First-principles data

amorphous HfO2 with 6.7 OH per nm², S atom (bonded to H and C, and to Hf of the surface) of intact adsorbed EtSH, coverage 0.84 per nm² by PBEsol ΔSCF on r2SCAN+rVV10 geometries (remark: not checked against measurements; one small patch, and a learned potential made the glass) → shift in sulfur 2p3/2 binding energy from that of sulfur bonded to hydrogen and carbon in ethanethiol vapour -0.97 eV
bare Si(100), with buckled dimers (p(2×2)), S atom (bonded to 2 O) of intact adsorbed SO2, coverage 0.85 per nm² by PBEsol ΔSCF on r2SCAN+rVV10 geometries (remark: not checked against measurements; less sure, as electrons probably drifted into a level that the hole pulls down) → S 2p3/2 core-level shift with respect to S bound to 2 O atoms in gaseous SO2 -5.14 eV
clean surface of InGaZnO4 in the amorphous phase, S atom (bonded to H and C, and to Ga of the surface) of intact adsorbed EtSH, surface coverage 0.86 nm⁻² by r2SCAN ΔSCF on r2SCAN+rVV10 geometries (remark: not checked against measurements; one small patch, and a learned potential made the glass; at best metastable, as a reacted form is lower) → shift in sulfur 2p3/2 binding energy from that of sulfur bonded to hydrogen and carbon in ethanethiol vapour 0.33 eV, initial-state part of the S 2p3/2 shift (relative to S bonded to H and C in gaseous EtSH) 2.02 eV, final-state (screening) part of the S 2p3/2 shift (relative to S bonded to H and C in gaseous EtSH) -1.69 eV
clean TiN(100), S atom (bonded to 2 C, and to Ti of the surface) of intact adsorbed thiophene, surface coverage 0.86 nm⁻² by RPBE ΔSCF on r2SCAN+rVV10 geometries (remark: not checked against measurements) → core-level S 2p3/2 binding-energy shift (relative to S bonded to 2 C in gaseous thiophene, after adding the adsorbate-free surface's work function) -4.06 eV
bare alpha-Al2O3 (0001), S atom (bonded to H and C, and to Al of the surface) of intact adsorbed EtSH, surface coverage 0.73 nm⁻² by HSE06 ΔSCF on r2SCAN+rVV10 geometries (remark: not checked against measurements) → shift in sulfur 2p3/2 binding energy from that of sulfur bonded to hydrogen and carbon in ethanethiol vapour 0.73 eV
clean W(110), S atom (bonded to 2 C, and to W of the surface) of intact adsorbed thiophene, surface coverage 0.88 nm⁻² by RPBE ΔSCF on r2SCAN+rVV10 geometries (remark: not checked against measurements; at best metastable, as a reacted form is lower) → core-level S 2p3/2 binding-energy shift (relative to S bonded to 2 C in gaseous thiophene, after adding the adsorbate-free surface's work function) -1.80 eV
bare m-ZrO2(-111) surface, S atom (bonded to H and C, and to Zr of the surface; donating an H bond to O) of intact adsorbed EtSH, surface coverage 0.75 nm⁻² by HSE06 ΔSCF on r2SCAN+rVV10 geometries (remark: not checked against measurements) → shift in sulfur 2p3/2 binding energy from that of sulfur bonded to hydrogen and carbon in ethanethiol vapour -0.82 eV
clean AlN(10-10), S atom (in C2H5S; bonded to C, and to 2 Al of the surface) of reacted EtSH (split into C2H5S (on Al) and H (on N)), surface coverage 1.08 nm⁻² by r2SCAN ΔSCF on r2SCAN+rVV10 geometries (remark: not checked against measurements; other products may be lower) → shift in sulfur 2p3/2 binding energy from that of sulfur bonded to hydrogen and carbon in ethanethiol vapour -2.18 eV, initial-state part of the S 2p3/2 shift (relative to S bonded to H and C in gaseous EtSH) -0.06 eV, final-state (screening) part of the S 2p3/2 shift (relative to S bonded to H and C in gaseous EtSH) -2.12 eV
clean Cu(111), S atom (bonded to 2 O, and to Cu of the surface) of intact adsorbed SO2, surface coverage 1.14 nm⁻² by r2SCAN ΔSCF on r2SCAN+rVV10 geometries (remark: not checked against measurements) → S 2p3/2 binding energy shift relative to S bonded to 2 O in gas-phase SO2, with the work function of the adsorbate-free surface added -5.90 eV, initial-state S 2p3/2 binding energy shift (vs. S bound to 2 O in gaseous SO2, work function of the adsorbate-free surface added) -1.13 eV, screening contribution to the S 2p3/2 binding energy shift with respect to S bound to 2 O in gaseous SO2, with the work function of the adsorbate-free surface added -4.77 eV
clean Mo(110), S atom (in C4H9S; bonded to C, and to 3 Mo of the surface) of reacted BuSH (split into C4H9S (on Mo) and H (on Mo)), surface coverage 0.89 nm⁻² by RPBE ΔSCF on r2SCAN+rVV10 geometries (remark: not checked against measurements; other products may be lower) → core-level S 2p3/2 binding-energy shift (relative to S bonded to H and C in gaseous BuSH, after adding the adsorbate-free surface's work function) -1.82 eV
bare Ir(111), S atom (in F3S; bonded to 3 F, and to Ir of the surface) of reacted SF6 (split into F3S (on Ir) and 3 × F (on Ir)), coverage 0.98 per nm² by PBEsol ΔSCF on r2SCAN+rVV10 geometries (remark: not checked against measurements; other products may be lower) → S 2p3/2 binding energy shift relative to S bonded to 6 F in gas-phase SF6, with the work function of the adsorbate-free surface added -6.10 eV
α-cristobalite SiO2(101) with 4.9 single silanols per nm², S atom (in Cl3HMoS; bonded to H and Mo) of the adsorbed product of the step O-MoCl4* + H2S → O-MoCl3(SH)* + HCl (earlier: MoCl5 binds at O-H and loses Cl as HCl), coverage 0.61 per nm² by PBEsol ΔSCF on r2SCAN+rVV10 geometries (remark: not checked against measurements; the product may have lower forms) → S 2p3/2 core-level shift with respect to S bound to 2 H atoms in gaseous H2S -1.25 eV
hydroxylated (111) surface of bixbyite-type In2O3 with a bridging OH coverage of 3.4 nm⁻², S atom (in C2H5S; bonded to C, and to In of the surface; accepting 2 H bonds from O) of reacted EtSH (split into C2H5S (on In) and H (on O)), surface coverage 0.56 nm⁻² by r2SCAN ΔSCF on r2SCAN+rVV10 geometries (remark: not checked against measurements; other products may be lower) → shift in sulfur 2p3/2 binding energy from that of sulfur bonded to hydrogen and carbon in ethanethiol vapour -3.29 eV, initial-state part of the S 2p3/2 shift (relative to S bonded to H and C in gaseous EtSH) -1.10 eV, final-state (screening) part of the S 2p3/2 shift (relative to S bonded to H and C in gaseous EtSH) -2.19 eV
hexagonal La2O3(0001) hydroxylated to 10.0 OH groups/nm², S atom (in C2H5S; bonded to C, and to 2 La of the surface; accepting an H bond from O) of the adsorbed product of the step OH* + EtSH → SEt* + H2O, surface coverage 0.83 nm⁻² by HSE06 ΔSCF on r2SCAN+rVV10 geometries (remark: not checked against measurements; one of several forms of this termination; the surface is metastable, as it has a lower form; the product may have lower forms; a little less sure, as it converged slowly) → shift in sulfur 2p3/2 binding energy from that of sulfur bonded to hydrogen and carbon in ethanethiol vapour -4.15 eV
clean Ru(0001), S atom (bonded to 2 O, and to Ru of the surface) of intact adsorbed SO2, surface coverage 0.99 nm⁻² by r2SCAN ΔSCF on r2SCAN+rVV10 geometries (remark: not checked against measurements) → S 2p3/2 binding energy shift relative to S bonded to 2 O in gas-phase SO2, with the work function of the adsorbate-free surface added -5.43 eV, initial-state S 2p3/2 binding energy shift (vs. S bound to 2 O in gaseous SO2, work function of the adsorbate-free surface added) -1.07 eV, screening contribution to the S 2p3/2 binding energy shift with respect to S bound to 2 O in gaseous SO2, with the work function of the adsorbate-free surface added -4.36 eV
clean NiAl(110), S atom (bonded to H and C, and to Ni of the surface) of intact adsorbed BuSH, surface coverage 1.08 nm⁻² by r2SCAN ΔSCF on r2SCAN+rVV10 geometries (remark: not checked against measurements) → core-level S 2p3/2 binding-energy shift (relative to S bonded to H and C in gaseous BuSH, after adding the adsorbate-free surface's work function) -0.57 eV, initial-state part of the S 2p3/2 shift (relative to S bonded to H and C in gaseous BuSH, after adding the adsorbate-free surface's work function) 2.36 eV, final-state (screening) part of the S 2p3/2 shift (relative to S bonded to H and C in gaseous BuSH, after adding the adsorbate-free surface's work function) -2.93 eV
pristine C54 TiSi2(001), S atom (bonded to 2 H, and to Ti of the surface) of intact adsorbed H2S, surface coverage 0.64 nm⁻² by r2SCAN ΔSCF on r2SCAN+rVV10 geometries (remark: not checked against measurements; the thin slab distorts; the surface is metastable, as it has a lower form; at best metastable, as a reacted form is lower) → S 2p3/2 binding energy shift relative to S bonded to 2 H in gas-phase H2S, with the work function of the adsorbate-free surface added -2.10 eV, initial-state S 2p3/2 binding energy shift (vs. S bound to 2 H in gaseous H2S, work function of the adsorbate-free surface added) 1.28 eV, screening contribution to the S 2p3/2 binding energy shift with respect to S bound to 2 H in gaseous H2S, with the work function of the adsorbate-free surface added -3.38 eV
clean RuAl(110), S atom (bonded to 2 Ru and Al of the surface) of reacted COS (split into CO (on Ru) and S (on Al and Ru)), surface coverage 1.00 nm⁻² by r2SCAN ΔSCF on r2SCAN+rVV10 geometries (remark: not checked against measurements; other products may be lower) → S 2p3/2 XPS chemical shift referenced to S bonded to C in the free COS molecule after addition of the adsorbate-free surface's work function -4.63 eV, S 2p3/2 CLS in the initial-state approximation, relative to S bonded to C in gas-phase COS, after addition of the adsorbate-free slab's work function -0.20 eV, final-state effect on the S 2p3/2 core-electron binding energy shift from S bonded to C in gaseous COS, with energy scales aligned by adding the adsorbate-free surface's work function -4.43 eV
bare NiSi(010), in the setting Pnma, whose b is the shortest axis, S atom (in OS; bonded to O, and to Si and Ni of the surface) of reacted SOCl2 (split into OS (on Ni and Si) and 2 × Cl (on Si)), coverage 0.89 per nm² by RPBE ΔSCF on r2SCAN+rVV10 geometries (remark: not checked against measurements; the thin slab distorts; the surface is metastable, as it has a lower form; other products may be lower) → ΔBE(S 2p3/2) vs. S bonded to O and 2 Cl in SOCl2(g) (adsorbate-free surface work function added) -6.77 eV
clean CoSi2(111) surface with Si–Co–Si trilayer termination, S atom (bonded to 2 Si and Co of the surface) of reacted COS (split into CO (on Co) and S (on Co and Si)), surface coverage 0.91 nm⁻² by RPBE ΔSCF on r2SCAN+rVV10 geometries (remark: not checked against measurements; other products may be lower) → S 2p3/2 XPS chemical shift referenced to S bonded to C in the free COS molecule after addition of the adsorbate-free surface's work function -4.20 eV
clean MgO(100), S atom (in SH; bonded to H, and to Mg of the surface; accepting an H bond from O) of reacted H2S (split into SH (on Mg) and H (on O)), surface coverage 0.71 nm⁻² by PBEsol ΔSCF on r2SCAN+rVV10 geometries (remark: not checked against measurements; other products may be lower) → S 2p3/2 core-level shift with respect to S bound to 2 H atoms in gaseous H2S -4.48 eV
hydroxylated (010) face of beta-Ga2O3 bearing 5.8 terminal and 5.8 bridging OH groups per square nanometer, S atom (in C2H5S; bonded to C, and to Ga of the surface; accepting an H bond from O) of the adsorbed product of the step OH* + EtSH → SEt* + H2O, surface coverage 0.73 nm⁻² by PBEsol ΔSCF on r2SCAN+rVV10 geometries (remark: not checked against measurements; the product may have lower forms) → shift in sulfur 2p3/2 binding energy from that of sulfur bonded to hydrogen and carbon in ethanethiol vapour -2.32 eV
hydroxylated (111) surface of bixbyite-type Y2O3 with a bridging OH coverage of 3.1 nm⁻², S atom (in C2H5S; bonded to C, and to 3 Y of the surface) of the adsorbed product of the step OH* + EtSH → SEt* + H2O, surface coverage 0.52 nm⁻² by HSE06 ΔSCF on r2SCAN+rVV10 geometries (remark: not checked against measurements; the product may have lower forms) → shift in sulfur 2p3/2 binding energy from that of sulfur bonded to hydrogen and carbon in ethanethiol vapour -3.48 eV
clean Co(0001), S atom (in C4H9S; bonded to C, and to 3 Co of the surface) of reacted BuSH (split into C4H9S (on Co) and H (on Co)), surface coverage 1.19 nm⁻² by RPBE ΔSCF on r2SCAN+rVV10 geometries (remark: not checked against measurements; other products may be lower) → core-level S 2p3/2 binding-energy shift (relative to S bonded to H and C in gaseous BuSH, after adding the adsorbate-free surface's work function) -2.10 eV